First-principles data

PBEsol ΔSCF on r2SCAN geometries predicts that a vacant Ga site in zinc-blende gallium monophosphide (space group F-43m) (charge -3, atom: P with 3 Ga at 2.31 to 2.32 Å, 2.1 Å from the defect) (remark: such values missed their lab check, which had only other elements) has a core-level P 2p binding-energy shift (relative to the perfect crystal) of -1.52 eV. r2SCAN ΔSCF predicts that a vacancy of In next to interstitial H in zinc-blende InP (space group F-43m) (charge -2, atom: P with 3 In at 2.52 to 2.53 Å, 2.2 Å from the defect) (remark: such values missed their lab check, which had only other elements; one k-point can split like atoms by about 0.3 eV) has a core-level P 2p binding-energy shift (relative to the perfect crystal) of -1.02 eV, an initial-state part of the P 2p shift (relative to the perfect crystal) of -1.01 eV and a final-state (screening) part of the P 2p shift (relative to the perfect crystal) of -0.01 eV.